Calculated properties

rhombohedral BiBO3 (R3m, No. 160) by HSE06+D3 => calculated E_g 4.6 eV